compound  symmetry  functional  peak figure of merit with electrons at 600 K for the lattice scaled from 300 K
lapieite (CuNiSbS3)  -  derived from AMSET without the carriers' screening of phonons (r2SCAN's bands fitted to HSE06's, with spin-orbit coupling), and from the phonons' Boltzmann equation (r2SCAN+rVV10)  0.859
NaInS2  R-3m  derived from AMSET without the carriers' screening of phonons (r2SCAN's bands fitted to HSE06's, with spin-orbit coupling), and from the phonons' Boltzmann equation (r2SCAN+rVV10)  0.23
MgCdTe2  P-4m2  derived from AMSET without the carriers' screening of phonons (r2SCAN's bands fitted to HSE06's, with spin-orbit coupling), and from the phonons' Boltzmann equation (r2SCAN)  0.085
KInTe2  I4/mcm  derived from AMSET without the carriers' screening of phonons (r2SCAN's bands fitted to HSE06's, with spin-orbit coupling), and from the phonons' Boltzmann equation (r2SCAN+rVV10)  0.35
Mg5Te4S  I-4m2  derived from AMSET without the carriers' screening of phonons (r2SCAN's bands fitted to HSE06's, with spin-orbit coupling), and from the phonons' Boltzmann equation (r2SCAN+rVV10)  0.041
BaSnS2  P21/c  derived from AMSET without the carriers' screening of phonons (r2SCAN's bands fitted to HSE06's, with spin-orbit coupling), and from the phonons' Boltzmann equation (r2SCAN+rVV10)  0.492
Cu2InAlSe2S2  P1  derived from AMSET without the carriers' screening of phonons (r2SCAN's bands fitted to HSE06's, with spin-orbit coupling), and from the phonons' Boltzmann equation (r2SCAN)  0.144
Al2GeTe  I-42d  derived from AMSET without the carriers' screening of phonons (r2SCAN's bands fitted to HSE06's, with spin-orbit coupling), and from the phonons' Boltzmann equation (r2SCAN+rVV10)  0.152
MgCdGe2P4  I-4  derived from AMSET without the carriers' screening of phonons (r2SCAN's bands fitted to HSE06's, with spin-orbit coupling), and from the phonons' Boltzmann equation (r2SCAN+rVV10)  0.38